Calculated properties

formula, symmetry, case, theory, density of states within about 0.4 eV of the Fermi level [states/eV per atom], spin polarisation near the Fermi level [%], net spin moment of the cell [μB], largest spin moment on one atom [μB]
Co2FeAl, Fm-3m, "Cu substituting for Fe, 25% Cu", GGA-PBEsol, 0.633, -19.23, 14.89, 2.688